a free-standing ZrO₂ slab (parent phase: polar orthorhombic Pca21, orientation: (001), cation layers: 7) (polar axis c, bare, faces named by its polarization as cut) was studied in r²SCAN+rVV10 (remark: not checked against measurements; the film left that phase as it relaxed, and what it became depends on the search), where its surface excess stress per side of the slab, parallel to the 5.06 Å cell axis (negative if compressive) equals -0.07 N/m, its excess in-plane normal force per unit width per face perpendicular to the 5.06 Å cell edge (positive in tension) equals 5.38 N/m and its abs. excess shear stress (per face, along the 5.06 Å cell axis) equals 0.51 N/m.